Simulation summary

| Crystal | Symmetry | Case | measured | Method | Remark | Result |
|---|---|---|---|---|---|---|
| MgCd₂Zn₂O₅ | Cm | Hg substituting for Zn (Hg_Zn) (site 2 of 2), 1 in 6 | - | DD-r2SCANH | - | computed largest E_g near the Fermi energy 2.294 eV; computed E_LUMO − E_HOMO 2.294 eV |
| AlB₂PAs₂ | Imm2 | S substituting for As (S_As), 1 in 18 | - | AM05 | - | computed largest E_g near the Fermi energy 0.665 eV; computed E_LUMO − E_HOMO 0.000 eV |
| In₂Ga₅AlP₈ | P3m1 | neutral antisite In on the Ga sublattice (In_Ga) (site 3 of 5), 48-atom cell | - | HSE | - | computed largest E_g near the Fermi energy 1.537 eV; computed E_LUMO − E_HOMO 1.537 eV |
| SiC | P3m1 | Ir substituting for Si (Ir_Si) (site 5 of 5), 1 in 20 | undoped SiC (6H): band gap 3.0 eV (approximate value) | r²SCAN | doubtful: the moment doesn't fit the electron count, so bands are partly filled on this k-mesh | computed largest E_g near the Fermi energy 0.694 eV; computed E_LUMO − E_HOMO 0.000 eV |
| Cs₂AgCuO₄ | Amm2 | neutral vacancy on the Cs sublattice (V_Cs) (6-fold site), 32-atom cell | - | GGA-PBEsol | - | computed largest E_g near the Fermi energy 0.962 eV; computed E_LUMO − E_HOMO 0.000 eV |
| SnGe₃O₈ | P2/m | - | - | r²SCAN | - | computed largest E_g near the Fermi energy 2.091 eV; computed E_LUMO − E_HOMO 2.091 eV |
| thortveitite-type Zn₂V₂O₇ | - | Co substituting for vanadium (Co_V), 16.7% Co | - | HSEsol | doubtful | computed largest E_g near the Fermi energy 1.097 eV |
| CaCdI₄ | C2/m | - | - | rVV10 | - | computed largest E_g near the Fermi energy 1.891 eV; computed E_LUMO − E_HOMO 1.891 eV |
| BaSrZnAs2 | Cmc21 | - | - | HSE | - | computed largest E_g near the Fermi energy 1.103 eV; computed E_LUMO − E_HOMO 1.103 eV |
| LaBiO₄ | P2₁/c | Ge substituting for Bi (Ge_Bi), 1 in 4 | - | r2SCANh | doubtful | computed largest E_g near the Fermi energy 1.961 eV |
| BiTeO₄ | P1 | As substituting for Bi (As_Bi) (site 3 of 3), 1 in 8 | - | r²SCAN | - | computed largest E_g near the Fermi energy 2.927 eV; computed E_LUMO − E_HOMO 2.927 eV |
| K₂CaCdSb₂ | P4̄m2 | - | - | AM05 | - | computed largest E_g near the Fermi energy 0.757 eV; computed E_LUMO − E_HOMO 0.757 eV |